Calculated properties

| formula | space group | case | theory | result | expt. |
|---|---|---|---|---|---|
| Tl2PdTe3 | P-3m1 | - | linear response in r2SCAN | electron-phonon coupling constant λ (r2SCAN) 0.78 | - |
| MgZnGeTe3 | P3m1, trigonal | - | r2SCAN+rVV10 | heat of formation -0.47 eV atom⁻¹ | - |
| TlGaSn2Te6 | P1, triclinic | - | hybrid DFT (HSE06) | calculated smallest direct gap 1.51 eV | - |
| RhCuZn2 | I4/mmm | - | linear response in PBEsol | electron-phonon coupling constant 0.20 | - |
| ZrBeSi | P-6m2 | no spin | DFT (r2SCAN) | heat of formation -0.78 eV atom⁻¹ | - |
| ZrCoGeH | P4/nmm, tetragonal | - | DFT (r2SCAN) | calculated bandgap energy 0.00 eV | - |
| Nb3Re2 | P4/mmm, tetragonal | - | DFT (r2SCAN) | calculated bandgap energy 0.00 eV | - |
| TcRuAl2 | Fm-3m, cubic | wavelength: 633, thickness: 10 | DFT (PBEsol) | difference in reflectivity between polarization directions at a wavelength of 633 nm 0 points; mean absorption cross section per unit volume of a small sphere in water at wavelengths from 400 to 700 nm 28.3 μm² per μm³; mean absorption cross section per unit volume of a small sphere in water at wavelengths from 700 to 1350 nm 1.3 μm² per μm³; mean interband contribution to Im ε between 800 and 2500 nm 8.8 | - |
| zirconium silicon sulfide | P4/nmm, tetragonal | - | r2SCAN+rVV10 | α_sol (flat surface) 54 %; plasmonic figure of merit −ε′/ε″ at 633 nm 0.00; reflectance at 633 nm 44 %; visible light transmission (VLT) at 10 nm film thickness 29 %; difference in reflectivity between polarization directions at a wavelength of 633 nm 2 points | - |
| Sb2S3 | P21/m | - | DFT (PBEsol) | mass per unit volume 4.70 g/cc | Sb2S3 (stibnite, Pnma): density = 4.6276 g/cm³ (298 K, X-ray diffraction) |
| titanium monosilicide | Cmcm, orthorhombic | - | DFT (r2SCAN) | electrical resistivity at 300 K 17.0 μΩ·cm | TiSi (orthorhombic, Pnma): resistivity = 63 μΩ cm |
| NdScNi4 | F-43m, cubic | - | DFT (r2SCAN) | mass per unit volume 8.02 g/cc; energy relative to competing phases 33 meV atom⁻¹; Fermi-level density of states 0.34 per eV per atom | - |
| HgNbO3 | P-1, triclinic | - | r2SCAN+D4 | calculated bandgap energy 2.46 eV | - |
| Na3VO4 | P213 | - | a learned potential, harmonic, on a structure that the potential relaxed and DFT didn't | lowest zone-center optical phonon frequency (MLIP, imaginary shown as negative) -74 1/cm; highest zone-centre mode wavenumber from an ML force field neglecting LO/TO splitting 920 1/cm; MLIP-predicted frequency of the softest cell-doubling mode (negative for an unstable mode) -83 1/cm; most negative phonon frequency (MLIP, 0 if no imaginary modes) -83 1/cm; highest phonon frequency from a machine-learned interatomic potential 951 1/cm | - |
| K2BeSiSe4 | I-42m, tetragonal | - | DFT (r2SCAN) | heat of formation -1.04 eV atom⁻¹ | - |
| CrVO4-type InPO4 | Cmcm | temperature: 300 | Boltzmann equation in PET-MAD, on a structure that the potential relaxed and DFT didn't | orientationally averaged κph at T = 300 K from the BTE with MLIP force constants 8.29 W/(m K); lattice thermal conductivity (LTC) along the highest-LTC direction, MLFF-based BTE, 300 K 11.26 W/(m K); κL along the lowest-κ direction at 300 K (MLIP, BTE) 6.46 W/(m K); MLIP-based Boltzmann-transport lattice thermal conductivity anisotropy (highest/lowest direction) at 300 K 1.74; average lattice thermal conductivity without isotope scattering at 300 K from the Boltzmann transport equation with a machine-learned interatomic potential 8.30 W/(m K); mean frequency-normalised phonon linewidth at 300 K from MLIP-based Boltzmann transport 1.9 % | - |